C₂HgN₂ (space group I-42d, #122), at 6 GPa
functional: DFT-LDA
calculated minimum direct band gap: 4.309 eV

HgPb₃S₃Se (space group R3m, #160)
functional: HSE12
calculated minimum direct band gap: 1.219 eV

Pb₂YNbO₆ (space group C2/m, #12), +0.8% biaxial strain in the (001) plane
functional: hybrid DFT (HSE06)
calculated minimum direct band gap: 3.275 eV
strain energy: 1.086 meV/atom
mean in-plane normal stress in the tension-positive convention: 1.637 GPa

HgZnO₂ (space group R-3m, #166), -0.8% biaxial strain in the (10-10) plane
functional: DFT (r2SCAN)
remark: doubtful: a label or description may not fit the structure that was computed
calculated minimum direct band gap: 1.191 eV